Simulation summary

trigonal ScZr<sub>3</sub>Sn<sub>2</sub>C<sub>2</sub> (P3m1, no. 156) by r²SCAN → ε′(633 nm) 3.9, imaginary permittivity ε″ at 633 nm 18